Calculations on Ti on S's site in free-standing monolayer 2H-MoS2 with r2SCAN+rVV10 (remark: not checked against measurements) yield a formation energy when neutral (from hcp Ti and α-S) of 2.65 eV.

With DFT-LDA, we obtain for wurtzite-structure AlN with 8.33% of its cation sites occupied by Lu ((0001) growth plane, 0% biaxial strain, disorder represented by a single quasi-random Al44Lu4N48 supercell) (remark: the same calculation in r2SCAN+rVV10 missed its lab check) a high-frequency dielectric constant perpendicular to the c axis of 4.71 and a high-frequency relative permittivity ε∞ along c of 4.93.

Calculations on a free pair of neutral chromium and selenium atoms (lowest-energy electronic solution found) with scalar-relativistic r2SCAN yield an energy of the next electron configuration found above the lowest at 1.8 Å separation of 0.87 eV.

Calculations on an N atom (in C2H6N; bonded to 2 C, and to Al of the surface) of the adsorbed product of the step SiMe3(NMe2) → SiMe3* + NMe2* on bare (0001) surface of α-Al2O3 (adsorption density 0.73 nm⁻²) with PBEsol ΔSCF on r2SCAN+rVV10 geometries (remark: not checked against measurements; the product may have lower forms) yield a N 1s binding energy shift vs. N bound to 2 C and Si in gas-phase DMATMS of -2.31 eV.

Calculations on a surface Ru atom (bonded to 9 Ru, and to 2 C and Ru of the adsorbate; 0.1 Å above the adsorbate-free surface's top heavy atom) beside intact adsorbed (benzene)(1,3-cyclohexadiene)ruthenium on clean Ru(0001) (adsorption density 0.99 nm⁻²) with r2SCAN ΔSCF on r2SCAN+rVV10 geometries (remark: its lab check passed, but had no case like this; partly dissociated, with a bond stretched by over 18%; at best metastable, as a reacted form is lower) yield a Ru 3d5/2 core-level binding energy relative to EF (calibrated against one experimental peak) of 279.74 eV, a XPS chemical shift of Ru 3d5/2 from the substrate component of -0.26 eV, an initial-state Ru 3d5/2 chemical shift referenced to the substrate signal of -0.23 eV and a Ru 3d5/2 final-state shift vs. the substrate line of -0.03 eV.

With r2SCAN meta-GGA, we obtain for O at the Σ27 (115)[1-10] symmetric tilt grain boundary in fcc Cu (1.0 solute atoms per nm²) (remark: this method missed its lab check; may depend on the cell's size) a segregation energy at the most stable site, relative to the most stable site in bulk Cu (negative = bound) of -0.80 eV.

With PBEsol ΔSCF on HSE06 geometries, we obtain for a Ga atom (bonded to 1 H at 1.83 Å and 4 N at 1.99 to 2.02 Å; bonded to the added H; 1.6 Å into the Al0.25Ga0.75N from the interface at the Ga face (0001) of GaN) at interstitial H (charge -1; 2.3 Å into the Al0.25Ga0.75N from the interface at the Ga face (0001) of GaN) in a stack of pseudomorphic Al0.25Ga0.75N/GaN(0001) (remark: atoms' shifts narrowly missed their lab check; one small model of the interface; the alloy is an ordered stand-in) an EB(Ga 2p, with defect) − EB(Ga 2p, same atom without defect) of -0.70 eV, a ΔEB^initial(Ga 2p) vs. the same atom without the defect of -0.70 eV and a final-state (screening) contribution to the Ga 2p binding energy shift relative to the same atom in the defect-free structure of 0.00 eV.

With optB88-vdW//rev-vdW-DF2, we obtain for H atom transfer from adsorbed SiHF2 to the Si-terminated TaSi2(10-12) surface, leaving SiF2* (remark: not checked against measurements) an energy change of the surface reaction, each species adsorbed on its own of -0.07 eV.

Calculations on the H2/Ni(111) adsorption system with rev-vdW-DF2 (remark: this method missed its lab check) yield an adsorption energy E_ads (negative = bound) of -0.26 eV.

Calculations on V_O in wurtzite ZnO (charge state +2) with DFT (PBEsol) (remark: a lower structure may have been missed; this charge state may not be the stable one) yield a vacancy–Zn distance (3 nearest Zn atoms) of 2.40 Å and a distance from the vacancy site to the 4th closest Zn atom of 2.47 Å.

With rev-vdW-DF2, we obtain for Zn13Rh (space group C2/m, #12) a shortest rhodium-zinc distance of 2.577 Å and a closest Zn–Zn separation of 2.503 Å.

Calculations on a defect pair of a carbon monovacancy and a carbon monovacancy in 4H-SiC (on two quasi-cubic C lattice sites, total spin moment 1 μB in the +1 charge state and 0 μB in the 0 charge state) with DD-r2SCAN (remark: such values missed their lab check) yield an emission linewidth at 0 K for electron capture by the +1 charge state of 0.41 eV and an emission FWHM at 0 K for hole capture in charge state 0 of 0.39 eV.

With LAK on r2SCAN geometries, we obtain for a Zn atom (bonded to 4 O and 1 H; to 5 O without the defect; 2.08 Å from the defect) at an O vacancy holding two H (charge +2; as one H on metal and a hydroxyl; the missing O was bonded to 2 Ga and 1 Zn; nearest metals Ga at 1.8 Å, Ga at 1.9 Å, Zn at 2.1 Å, Ga at 2.5 Å and Ga at 3.7 Å) in amorphous indium gallium zinc oxide with an atomic ratio of In:Ga:Zn = 2:1:1 (remark: such values missed their lab check; a learned potential made the glass) a C_Q(⁶⁷Zn) of -40.0 MHz.

With r2SCAN meta-GGA, we obtain for an O vacancy near the interface of Al2O3 on As-terminated In0.5Ga0.5As(001) (1.8 Å into the amorphous Al2O3 from interface 1, the upper As-terminated (001) face of In0.5Ga0.5As against Al2O3, total charge +1, reaction: H in the O vacancy → the vacancy + H on a nearby anion) (remark: one path at one site in one model; an end point may not be fully relaxed; more than one step, with one saddle converged; not checked against measurements) a forward activation energy of 1.24 eV.

With LAK on r2SCAN geometries, we obtain for an O atom (bonded to 2 Ga and 1 Zn; 3.12 Å from the defect) at an O vacancy (charge +2; the missing O was bonded to 3 Ga and 1 Zn; nearest metals Ga at 1.9 Å, Zn at 2.4 Å, Ga at 2.4 Å, Ga at 2.5 Å and Ga at 3.2 Å) in amorphous Ga-Zn oxide (Ga:Zn = 5:1) (remark: such values missed their lab check; a learned potential made the glass) a ¹⁷O QCC (C_Q) of 4.98 MHz.

Calculations on h-BN-like Al0.67Sc0.33N with 16.7% Ga substitution on the cation sublattice, layers constrained to be planar (Al24Sc16Ga8N48 SQS supercell, one configuration, coherent with wurtzite (0001) at 0% biaxial strain) with r2SCAN meta-GGA (remark: not checked against measurements) yield an energy referenced to the wurtzite film of 276.8 meV per formula unit.

Calculations on the gas-phase dissociative electron attachment e⁻ + ZrF(NMe2)2 → Zr(NMe2)2⁻ + F with PBE0-D3(BJ)//ωB97X-D3(BJ) (remark: not checked against measurements) yield a reaction threshold energy from thermochemistry at 0 K of 6.51 eV.

Calculations on H2S on Ge(110) whose top Ge atoms each carry one H (non-dissociative adsorption, θ = 0.74 nm⁻²) with rev-vdW-DF2//r2SCAN+rVV10 (remark: not checked against measurements) yield an adsorption energy (negative if bound) of -0.15 eV.

With RPBE//r2SCAN+rVV10, we obtain for the reaction OH(surface) + HBr(g) → Br(surface) + H2O(g) on hydroxyl-terminated monoclinic-phase HfO2(-111) carrying 2.3 singly coordinated and 2.3 bridging OH groups per nm², after 3.1 OH groups per nm² were each replaced by one Br (A = 1.31 nm² per surface cell) (remark: not checked against measurements) an average reaction energy from zero to this coverage of -0.27 eV and a ΔEr averaged over the coverage interval starting at 1.5 nm⁻² and ending at this coverage of -0.15 eV.

Calculations on the C40 VSi2(0001) / 7 atomic planes of Ta-terminated rock-salt TaN(111) / C40 VSi2(0001) junction (bottom/middle/top, surface cell ratio 3:7:3, ε_max = 3.1%, in-plane rotation of close-packed rows between adjacent crystals 18° (lower interface), 18° (upper interface)) with r2SCAN + Landauer transport (remark: this method missed its lab check on sharp joins of pure metals; an idealized interface) yield a RA of 5.67 fΩ m², an average reflection probability R of 68.0 % and a Landauer G/A of 0.1198 ×10¹⁵ S/m².

Calculations on the gas-phase reaction Ir(MeCp)(cod) → Ir(cyclo[CH2CH2CHCHCH2CHCHCH])(MeCp) + H (cod: 1,5-cyclooctadiene) with a collision-limit estimate on ωB97M-V//PBE0-D3(BJ) with Lindemann falloff (remark: not checked against measurements) yield a lg(k_upper / s⁻¹) at 300 °C, 100 Pa of N2 of -17.9.

Calculations on a C atom (bonded to 2 H, N and C; one of 2 alike) of gaseous (diethylamino)silane (SiH3(NEt2)) (one molecule in free space) with r2SCAN on r2SCAN+rVV10 geometries yield a C Bader charge (ground state) of 0.42 e and a Bader charge on C in the core-hole state, including the charge of the hole of -0.73 e.

Calculations on the gas-phase dissociation TaCl2(OEt)⁺ → TaCl(OEt)⁺ + Cl with ωB97M-V//ωB97X-D3(BJ) (remark: not checked against measurements; a ground state's spin is unsure) yield a 0 K dissociation energy of 5.03 eV.

Calculations on thermal ALD of CoAl on Al/Co-terminated CoAl(110) from CoCp2, then Al(CH3)3, then H2 (doses: 10 Pa for 2 s then 100 Pa for 10 s then 100 Pa for 10 s, with 5 s purges) with a mean-field microkinetic model on rev-vdW-DF2 (worse than guessing on published processes) (remark: this model missed its lab check; the model has no sink for the precursor's carbon, so any that stays limits growth; self-limited growth, off the film's composition, with solid C favoured) yield a net Al GPC at 400 °C of 1.9 atoms/nm² and a net Co GPC at 400 °C of 0.79 atoms/nm².

With r2SCAN+rVV10, we obtain for the 180° domain wall on (100) in tetragonal BaTiO3 (at -1% biaxial strain across the polar axis) (remark: not checked against measurements) a domain wall energy of 14.2 mJ/m², an energy barrier for domain-wall motion by one step, per unit area of 59.1 mJ/m², a polarization change from one side of the DW to the other of 80.4 μC/cm², an expansion normal to the domain wall of 1 pm and a largest Bloch-like polar displacement in the wall of 0.000 Å.

Calculations on gaseous Ir(Me-amd)(CO)2 (Me-amd: N,N'-dimethylacetamidinato) with PBE0-D3(BJ) yield a d(Ir-N), centre to ligand of 2.069 Å, a d(Ir-C), centre to ligand of 1.841 Å, an intrinsic atomic orbital charge on the central Ir of 0.49 e and an atoms-in-molecules (AIM) charge of the central Ir atom of 0.75 e.

Calculations on the aqueous conversion of [Cu(C3H3NS)(H2O)3]⁺ (tetrahedral, singlet, ligand bound by 1 ring N) to [Cu(C3H3NS)(H2O)2]⁺ (T-shaped, singlet, ligand bound by 1 ring N) (balanced by liquid water; ligand, in any protonation state: thiazole) with ωB97M-V/SMD//B3LYP-D4 with 12 explicit outer waters and a learned potential's vibrations (remark: not checked against measurements; unsure by about 10 kJ/mol) yield a standard Gibbs free energy change at 25 °C of 1.0 kJ mol⁻¹.

Calculations on an O atom (bonded to 2 Ga and 1 Zn; 2.77 Å from the defect) at interstitial H (charge -1; as a hydroxyl; nearest metals Zn at 2.4 Å, Ga at 2.6 Å, Ga at 2.7 Å, Zn at 3.0 Å and Ga at 3.0 Å) in amorphous indium gallium zinc oxide with an atomic ratio of In:Ga:Zn = 1:1:2 with r2SCAN meta-GGA (remark: such values missed their lab check; a learned potential made the glass; metals trap two of the electrons, and in HSE06 such forms are almost never as stable as charge +1) yield a ¹⁷O QCC (C_Q) of 5.40 MHz and a η (EFG) of 0.75.

With HSE06//r2SCAN+rVV10, we obtain for the F-terminated α-cristobalite SiO2(101) surface (4.9 F/nm²) after replacement of 2.5 O atoms per nm² with 2 F each (A = 1.63 nm² per surface cell) a valence band maximum of the slab's upper half relative to vacuum of -10.60 eV and a LUMO energy of the top half of the slab with respect to the vacuum level of -2.12 eV.

With ωB97X-D3(BJ), we obtain for gaseous Hf(CH3)CpCl2 a dipole moment of 3.59 D.

Calculations on the gas-phase reaction S(NMe2)2 → S(NMe2) + NMe2 with a collision-limit estimate on PBE0-D3(BJ) (remark: not checked against measurements) yield an upper limit of log10 k∞ (k∞ in s⁻¹) at 200 °C of -1.1, an upper limit of log10 k∞ (k∞ in s⁻¹) at 300 °C of 2.6 and an upper limit of log10 k∞ (k∞ in s⁻¹) at 400 °C of 5.2.

Calculations on an O atom (bonded to 2 In and 2 Zn; 3.62 Å from the defect) at an O vacancy (charge +2; the missing O was bonded to 3 In and 2 Zn; nearest metals In at 2.5 Å, In at 2.5 Å, Zn at 2.5 Å, In at 2.6 Å and Zn at 2.7 Å) in In-Zn-O in the amorphous phase (In:Zn at. ratio 1:5) with r2SCAN meta-GGA (remark: such values missed their lab check; a learned potential made the glass; the sign means little, as η is near 1) yield a ¹⁷O QCC (C_Q) of 2.87 MHz and a η (EFG) of 0.93.